Simulation summary

Calculations on an isolated system of one neutral sodium atom and one neutral thallium atom (head-on impact, CM-frame energies, lowest electronic state obtained) with scalar-relativistic CCSD(T) (remark: not checked against measurements; lacks spin-orbit coupling, which matters here) yield an apsis of the collision at 1 eV of 2.215 Å, an apsis of the collision at 3 eV of 1.958 Å, an apsis of the collision at 10 eV of 1.619 Å, an apsis of the collision at 30 eV of 1.327 Å and an apsis of the collision at 100 eV of 1.041 Å. With scalar-relativistic Hartree-Fock, we obtain for an isolated system of one neutral argon atom and one neutral zinc atom (head-on impact, CM-frame energies, lowest electronic state obtained) (remark: not checked against measurements) an apsis of the collision at 1000 eV of 0.508 Å and an apsis of the collision at 3000 eV of 0.337 Å. With scalar-relativistic PBE0, we obtain for an isolated neutral Li–Li atom pair (head-on impact, CM-frame energies, lowest electronic state obtained) (remark: not checked against measurements) an apsis of the collision at 1 eV of 1.657 Å, an apsis of the collision at 3 eV of 1.320 Å, an apsis of the collision at 10 eV of 0.855 Å, an apsis of the collision at 30 eV of 0.594 Å, an apsis of the collision at 100 eV of 0.3658 Å and an apsis of the collision at 300 eV of 0.1962 Å. With scalar-relativistic PBE0, we obtain for an isolated system of one neutral iodine atom and one neutral xenon atom (head-on impact, CM-frame energies, lowest electronic state obtained) (remark: not checked against measurements) an apsis of the collision at 1000 eV of 0.753 Å and an apsis of the collision at 3000 eV of 0.538 Å. With scalar-relativistic ωB97M-V, we obtain for an isolated system of one neutral molybdenum atom and one neutral platinum atom (head-on impact, CM-frame energies, lowest electronic state obtained) (remark: not checked against measurements; lacks spin-orbit coupling, which matters here) an apsis of the collision at 1 eV of 1.848 Å, an apsis of the collision at 3 eV of 1.770 Å, an apsis of the collision at 10 eV of 1.612 Å, an apsis of the collision at 30 eV of 1.420 Å and an apsis of the collision at 100 eV of 1.182 Å. With scalar-relativistic LDA, we obtain for an isolated pair of neutral Ca and Ir atoms (lowest electronic state found, head-on collision, by centre-of-mass energy) (remark: not checked against measurements; lacks spin-orbit coupling, which matters here) an apsis of the collision at 1 eV of 1.614 Å, an apsis of the collision at 3 eV of 1.561 Å, an apsis of the collision at 10 eV of 1.448 Å, an apsis of the collision at 30 eV of 1.285 Å and an apsis of the collision at 100 eV of 1.058 Å. With scalar-relativistic ωB97M-V, we obtain for an isolated system of one neutral carbon atom and one neutral indium atom (head-on impact, CM-frame energies, lowest electronic state obtained) (remark: not checked against measurements) an apsis of the collision at 1 eV of 1.629 Å, an apsis of the collision at 3 eV of 1.529 Å, an apsis of the collision at 10 eV of 1.336 Å, an apsis of the collision at 30 eV of 1.106 Å, an apsis of the collision at 100 eV of 0.842 Å and an apsis of the collision at 300 eV of 0.630 Å. Calculations on an isolated system of one neutral sodium atom and one neutral yttrium atom (head-on impact, CM-frame energies, lowest electronic state obtained) with scalar-relativistic r²SCAN (remark: not checked against measurements) yield an apsis of the collision at 1 eV of 2.258 Å, an apsis of the collision at 3 eV of 1.944 Å, an apsis of the collision at 10 eV of 1.593 Å, an apsis of the collision at 30 eV of 1.285 Å, an apsis of the collision at 100 eV of 0.949 Å and an apsis of the collision at 300 eV of 0.699 Å.